Crystal, Space group, Case, Theory, Remark, Result
GaAl3P2As2, #38, "neutral phosphorus-on-gallium antisite defect, pure-element reservoirs, 32-atom supercell", SOGGA, doubtful: it includes the strain energy of another functional's geometry, ΔEf 2.38 eV
Rh4PdAl5, P4/mmm, "neutral Pd-on-Rh antisite (site 2 of 2), 40-atom cell, from the pure elements", DFT (PBEsol), -, ΔEf 0.56 eV
Hf3Co4Ge2Si2, #71, -, AM05, -, N(E) within ~0.4 eV of EF 0.655 states/eV per atom
ordered InP0.4As0.6, #5, "(100) surface, film 4.7 angstroms in thickness", r2SCAN+SOC, doubtful: it includes the strain energy of another functional's geometry, γ_surf 0.99 J m⁻²